Computed values

Crystal & Functional & Remark & log10 k_des (s⁻¹) at 200 °C & log10 k_des (s⁻¹) at 300 °C & log10 k_des (s⁻¹) at 400 °C \\
\hline
MoO2I_ads on molybdenum (321) & detailed balance with unit sticking on optB88-vdW//rev-vdW-DF2 & the same calculation in rev-vdW-DF2 missed its lab check on binding energies; some starts fell apart, so it may be short-lived & -52.3 & -39.9 & -31.2 \\
BH2OC(CF3)(CHC(CF3)(O)) adsorbed on Ru(0001) & detailed balance with unit sticking on RPBE//rev-vdW-DF2 & the same calculation in rev-vdW-DF2 missed its lab check on binding energies & 9.6 & 11.2 & 12.4 \\
SiF3N(CH3)2 adsorbed on Si-terminated hexagonal MoSi2(10-11) & detailed balance with unit sticking on rev-vdW-DF2 & this method missed its lab check on binding energies & 12.1 & 12.9 & 13.4 \\
CH3CH2CH3_ads on iridium (211) & detailed balance with unit sticking on optB88-vdW//rev-vdW-DF2 & the same calculation in rev-vdW-DF2 missed its lab check on binding energies & 9.4 & 10.4 & 11.1 \\